formula & symmetry & system & theory & remark & result \\
\hline
gaseous LaCl2Br⁺ & - & doublet, cation of: bromodichlorolanthanum & ωB97X-D3(BJ) & - & zero-point energy correction 0.073 eV \\
rutile TiO$_2$ & - & P21/c film in (101) orientation, in-plane lattice locked to IrO$_2$, ideal rutile coordinate system, one domain, fixed cell at 0 K & LDA & the same calculation in r2SCAN+rVV10 missed its lab check; functionals disagree over twofold along one direction; undoped rutile TiO2 comes out much too soft & orientationally averaged static dielectric constant 200; through-thickness static relative permittivity 262; static dielectric constant along a 208; static relative permittivity along the b axis 133; zero-frequency relative permittivity for E ∥ c 260 \\
conversion of cyclo[C(CH$_2$CH$_3$)(SiH$_2$)CHCHCHCH]* to cyclo[C(CH$_2$CH$_3$)(SiH)CHCHCHCH]* + H* over IrSi(011) (Si-terminated, axes chosen so that b < a < c) & - & - & r2SCAN+rVV10//rev-vdW-DF2 & the same calculation in rev-vdW-DF2 missed its lab check; the saddle has no imaginary mode on a rigid slab & reaction barrier measured from the adsorbed reactant 0.28 eV \\
substitutional aluminum (Al_In) near the interface in an amorphous Al$_2$O$_3$-on-In$_3$GaZn$_2$O$_8$ stack, both layers amorphous & - & within non-crystalline In$_3$GaZn$_2$O$_8$, 6.6 Å from interface no. 1 & TASK & one site in one model; shallow levels aren't counted & charge state stable throughout the band gap of amorphous In$_3$GaZn$_2$O$_8$ 0.00 e \\
amorphous Ga2O3 & - & O atom (bonded to 3 Ga; 3.55 Å from the defect) (the lower in shift of 2 such) at interstitial H (charge +1; as a hydroxyl; nearest metals Ga at 2.4 Å, Ga at 2.5 Å, Ga at 2.6 Å, Ga at 2.6 Å and Ga at 2.7 Å) & r²SCAN & not checked against measurements; a learned potential made the glass; without the cell's charged background, about 0.2 eV higher per unit of positive charge; with the core hole its sign may differ & initial-state contribution to the O 1s binding energy shift from the average over O atoms in the defect-free film -0.07 eV; initial-state contribution to the O 1s binding energy shift, referenced to the same atom with no defect present 0.22 eV \\
free-standing rock-salt (Fm-3m) MgO(210) slab with 14 cation layers & - & bare surfaces & r2SCAN+rVV10 & this method missed its lab check & deviation of the cation interplanar spacing d_7,8 from its bulk value (planes indexed from the surface, averaged over the two film surfaces) 0.1 % \\
indium–iridium neutral-atom pair in isolation & - & lowest-lying state found, central collision (b = 0), energy in the centre-of-mass frame & scalar-relativistic r2SCAN & not checked against measurements & r$_{min}$(E = 300 eV) 0.994 angstrom; r$_{min}$(E = 1000 eV) 0.748 angstrom; r$_{min}$(E = 3000 eV) 0.551 angstrom \\
the gas-phase reaction SiMe3(NHiPr) → SiMe3 + NHiPr & - & - & CCSD(T)//PBE0-D3(BJ) & not checked against measurements & bond dissociation enthalpy at 298 K 430.0 kJ/mol \\
sulfur–rhodium neutral-atom pair in isolation & - & lowest state found, referenced to the free atoms & scalar-relativistic ωB97M-V & not checked against measurements & interaction potential at an internuclear distance of 1.2 Å 35.29 eV; interaction potential at an internuclear distance of 1.3 Å 20.38 eV; interaction potential at an internuclear distance of 1.4 Å 10.98 eV; interaction potential at an internuclear distance of 1.5 Å 4.962 eV; interaction potential at an internuclear distance of 1.6 Å 1.132 eV; interaction potential at an internuclear distance of 1.8 Å -2.637 eV \\
reaction CO* → C* + O* on Ir(111) precovered with 3.9 CH per nm² & - & lateral cell area: 1.03 nm² & optB88-vdW//rev-vdW-DF2 & the same calculation in rev-vdW-DF2 missed its lab check on clean surfaces' barriers & reaction barrier measured from the adsorbed reactant 3.52 eV; activation barrier for the back reaction starting from separately adsorbed products 1.74 eV; apparent activation barrier, referenced to the gas-phase reactant 1.55 eV; TS energy shift, covered minus clean surface, gas-referenced 0.46 eV \\
β-Si3N4(0001) with 6.0 OH and 6.0 NH per nm² & - & etch step (*N)2(*NH)Si(OH) + HF(g) + NH3(g) → (*N)(*NH)SiF(OH) + *NH + NH3(g) (HF breaking the Si-N back bond (to *N), with NH3 as the proton's relay), 1.50 nm² cell & HSE06-D3(BJ)//r2SCAN+rVV10 & one edge is a state of the slab's back; the surface is metastable, as it has a lower form & theoretical band gap of the thin slab before the reaction step, including surface states 5.02 eV; slab HOMO energy vs. vacuum before the reaction step -7.26 eV; vacuum-aligned LUMO level of the starting slab -2.24 eV; theoretical band gap E$_g$ of the thin slab after reaction (surface states included, any gas-phase product removed) 5.01 eV; vacuum-referenced energy of the slab's highest occupied state after reaction and desorption of any volatile product -7.05 eV; lowest unoccupied energy level of the slab relative to vacuum after the reaction step and removal of any gaseous product -2.04 eV \\
surface reaction CH$_3$OH(ad) → CH$_3$O(ad) + H(ad) on ethylbenzene-modified Ru(0001) (1.3 molecules nm⁻²) & - & 1.59 nm² cell, PhEt: ethylbenzene & rev-vdW-DF2 & not checked against measurements & Δ$_r$E for separately adsorbed species -0.65 eV \\
transition state for diffusion of O into the Al-terminated γ-TiAl(110) surface & - & indices of the four-atom cell, 1.5 O atoms/nm², between its most stable site on the surface and that up to 2.15 Å deep & rev-vdW-DF2 & - & perpendicular height of oxygen measured from the outermost atoms of the clean surface -1.74 angstrom; nearest-neighbor O–Al distance 1.82 angstrom; nearest-neighbor O–Ti distance 1.89 angstrom; atoms-in-molecules (AIM) charge of oxygen -1.59 e \\
a single Mn adatom on Mo(110) & - & - & r2SCAN+rVV10 & - & shortest distance to an Mo atom at the most stable adsorption site 2.61 angstrom; vertical adatom height in the most favourable adsorption site, referenced to the clean surface's outermost atom 2.06 angstrom; atoms-in-molecules (AIM) charge at the lowest-energy site 0.23 e; absolute Hirshfeld spin moment of the adatom at its most stable site 4.39 Bohr magnetons \\
one K atom on free-standing monolayer 1H-WSe2 with two neighbouring empty Se columns & - & - & RPBE on r2SCAN+rVV10 geometries & not checked against measurements & ΔE‡ for passage through the sheet, relative to the landing site 2.82 eV \\
Ni$_2$Al$_3$(10-10) surface & P-3m1 & outer planes as cut: Al/AlNi/AlNi/Al at depths of 0.0/1.2/2.3/3.5 Å, axes: 4.0 × 4.0 × 4.9 Å & rev-vdW-DF2 & not checked against measurements & surface energy per unit area (at mid-range chemical potentials) 1.68 J m-2; surface energy per unit area (Al-poor limit) 1.76 J m-2; surface energy per unit area (Al-rich limit) 1.59 J m-2 \\
clean W(110) & - & reaction HfCp(NMe2)3 → C11H22HfN3* + H* (by C-H scission; HfCp(NMe2)3 = (cyclopentadienyl)tris(dimethylamido)hafnium) at a full inhibitor layer of ethanethiol (bound by EtSH → C2H5S* + ½ H2; 6.1 per nm²), 10 Pa gas pressure, 1.48 nm² cell & transition-state theory on optB88-vdW//r2SCAN+rVV10 & not checked against measurements; a product has no bond to the surface, and might desorb; an unconfirmed saddle; with estimated vibrations & log10 of the site-normalised net rate (s⁻¹) at 150 °C, parallel reactions not considered -33.9; log10 of the site-normalised net rate (s⁻¹) at 250 °C, parallel reactions not considered -28.8; log10 of the site-normalised net rate (s⁻¹) at 350 °C, parallel reactions not considered -25.3 \\
the gas-phase dissociative ionization e⁻ + ZnEt(OSiH3) → Zn(OSiH3)⁺ + C2H5 + 2 e⁻ & - & - & PBE0-D3(BJ)//ωB97X-D3(BJ) & not checked against measurements & minimum energy thermochemically required for the reaction at 0 K 11.66 eV \\
SiF$_2$ adsorbed on the clean TiN(100) surface & - & undissociated, 0.86 molecules/nm² & r2SCAN+rVV10 & - & E$_{def}$,surf 0.35 eV; adsorbate deformation energy 0.43 eV; adsorbate-surface interaction energy E$_{int}$ at the adsorbed geometry -2.97 eV; E$_{ads}$,nl (nonlocal dispersion part of the adsorption energy) -0.28 eV; ΔZPVE upon adsorption 0.05 eV; maximum harmonic frequency of the adsorbate 683 cm-1 \\
antimony atom replacing tin in a free-standing 1T-SnSe$_2$ monolayer & - & - & HSE06 & not checked against measurements & neutral formation energy referenced to solid Sb and α-Sn 0.93 eV \\
gas-phase ligand-exchange reaction SiH$_2$I$_2$ + BH$_3$ → SiH$_3$I + BH$_2$I & - & - & r2SCAN-D4//ωB97X-D3(BJ) & not checked against measurements & Δ‡H at 298 K (singlet PES, referenced to separated reactants) 22.0 kJ/mol \\
a-SiC:H with 42 at.% H (modeled as Si$_{40}$C$_{44}$H$_{60}$) & - & one N2 molecule, in one cell's bottleneck window, ringed by 9 silicon and 9 carbon atoms, centered 1.51 Å from the nearest atom of the unperturbed matrix, closest approach 1.86 Å between nitrogen and hydrogen & r2SCAN+rVV10 & not checked against measurements; the glass is a bond-switching model; the top is approximate, as no saddle converged & permeation activation energy E$_P$ (maximum along the most favorable pathway through the glass, measured from the free gas) 1.97 eV; energy barrier for diffusion along the easiest path through the glass (highest point minus lowest-energy site) 2.29 eV; ZPVE contribution to the permeation energy barrier 0.06 eV \\
amorphous InGaZnO4 (cooled at 3 K/ps) & - & H atom (neighbours Zn at 1.53 Å (which has 4 O); nearest O at 2.62 and 2.73 Å) at an O vacancy holding two H (charge 0; as two H on metals; the missing O was bonded to 2 In and 1 Ga; nearest metals Ga at 1.9 Å, In at 2.0 Å, In at 2.5 Å, Zn at 3.1 Å and Ga at 3.4 Å) & LAK on r2SCAN geometries & such values missed their lab check, which had only other elements; a learned potential made the glass & C_Q (e²qQ/h) of ²H 0.080 MHz; electric-field-gradient (EFG) asymmetry η 0.06 \\
bare Ru(0001) versus amorphous TiO2 with 4.1 OH per nm² & - & initial uptake of bis(ethylcyclopentadienyl)ruthenium after the inhibitor acetylacetone (enol) (100 Pa; a layer with a one-molecule gap in each cell wherever it stays), precursor at 10 Pa & transition-state theory on optB88-vdW//r2SCAN+rVV10 (no better than guessing on published processes) & r2SCAN+rVV10 missed its lab check on sticking probabilities; first steps on ideal surfaces, not a film's selectivity; one patch of a glass that a learned potential made; this approach missed its lab check on selectivity; uptake on Ru(0001) may be too high & log10 uptake rate on Ru(0001) minus log10 uptake rate on TiO$_2$ at 150 °C 19.0 \\